First-principles data

formula, system, functional, remark, result
"NO on dried a-SiO2, free OH density 1.4 × 10¹⁴ cm⁻², with strained, exposed Si", "intact molecule, surface coverage 0.69 nm^-2", RPBE-D3//r²SCAN+rVV10, "the same calculation in r2SCAN+rVV10 missed its lab check; one small patch, and a learned potential made the glass; the surface is metastable, as it has a lower form", "E_slab+ads − E_slab − E_ads,free -0.20 eV"
"AlMe3 adsorbed on Si(100)-(2×1), with one OH and one H on each dimer, and every OH on the same side of the row", "intact molecule, surface coverage 0.85 nm^-2", HSE06-D3//r²SCAN+rVV10, "not checked against measurements; counts from the monomer, though the vapour can be largely dimers; at best metastable, as a reacted form is lower in r2SCAN+rVV10", "E_slab+ads − E_slab − E_ads,free -1.31 eV"
SiH2I2/a-Al2O3 with 7.2 surface OH groups per nm², "intact molecule, surface coverage 0.90 nm^-2", ωB97M-V//r²SCAN+rVV10, "not checked against measurements; partly dissociated, with a bond stretched by over 18%; one small patch, and a learned potential made the glass; the surface is metastable, as it has a lower form; a bond of the surface opens", "E_slab+ads − E_slab − E_ads,free -1.44 eV"
TiCl4 on clean monoclinic HfO2(-111), "intact molecule, surface coverage 0.76 nm^-2", RPBE-D3//r²SCAN+rVV10, not checked against measurements, "E_slab+ads − E_slab − E_ads,free -2.26 eV"
"WF6 on the hydroxylated (111) surface of cubic bixbyite Y2O3, 3.1 bridging OH nm⁻²", "intact molecule, surface coverage 0.52 nm^-2", HSE06-D3//r²SCAN+rVV10, not checked against measurements; a bond of the surface opens, "E_slab+ads − E_slab − E_ads,free -3.55 eV"
SiH3(NiPr2) on Mo(110) bearing a (2×1) half layer of O at threefold sites, "intact molecule, surface coverage 0.89 nm^-2", rev-vdW-DF2, "not checked against measurements; at best metastable, as a reacted form is lower in r2SCAN+rVV10", "E_slab+ads − E_slab − E_ads,free -1.04 eV"
"SiMe3(OH) adsorbed on Ru(0001), with a full layer of H in fcc hollows", "coverage 0.99 per nm², intact", r²SCAN+rVV10, not checked against measurements, "E_slab+ads − E_slab − E_ads,free -0.45 eV"
AlHF2/Ir(111), -, r²SCAN+rVV10//rev-vdW-DF2, the same calculation in rev-vdW-DF2 missed its lab check; a bond is so stretched that an adsorbate may be little more than its pieces, "chemisorption or physisorption energy (negative if bound) -3.12 eV; formation energy, ΔE_form, using solid Al, HF gas and H2 gas as references -5.29 eV"